formula & symmetry & system & functional & ΔE_sub [eV] \\
\hline
AuBa₂Pd₄Sn₃ & C222, no. 21 & aluminum substituting for tin (Al_Sn) (5-fold site), 1 in 9 & r²SCAN & -0.03 \\
chalcopyrite As₂CdSi & - & iron substituting for cadmium (Fe_Cd), 1 in 8 & GGA-PBEsol & 1.38 \\